Calculated properties

We ran SevenNet-l3i5 (machine-learned potential) on NaMgCuF6 (space group P312) and found that its bulk modulus is 40 GPa.